First-principles data

Tl2AgCuCl4 (I-42m) was studied in r²SCAN with spin–orbit coupling, where its magnitude of the valence-band spin splitting equals 3 meV, its spin-splitting coefficient α_VB equals 0.05 eV Å, its CB spin splitting equals 11 meV and its spin-splitting parameter α of the conduction band equals 0.23 eV Å.

NaAgPdCl₆ (sodium silver palladium chloride) (P4₂nm) was studied in r²SCAN with spin–orbit coupling, where its magnitude of the valence-band spin splitting equals 16 meV, its CB spin splitting equals 0.00 meV and its spin-splitting parameter α of the conduction band equals 0.11 eV Å.

Within r²SCAN with spin–orbit coupling, BLiSi₂ (P4₂/nmc) is found to have a magnitude of the valence-band spin splitting of 0.00 meV, a spin-splitting coefficient α_VB of 0.00 eV Å, a CB spin splitting of 0.00 meV and a spin-splitting parameter α of the conduction band of 0.00 eV Å.

Within r²SCAN with spin–orbit coupling, Ca₂PbBr₆ (calcium lead bromide) (C2/m) is found to have a magnitude of the valence-band spin splitting of 0.00 meV, a spin-splitting coefficient α_VB of 0.00 eV Å, a CB spin splitting of 0.00 meV and a spin-splitting parameter α of the conduction band of 0.00 eV Å.